DFT results

formula; space group; method; AMSET input longitudinal modulus [GPa]
Ag2HgSiSe4; I-42m, tetragonal; strained cells' stresses (r²SCAN); 72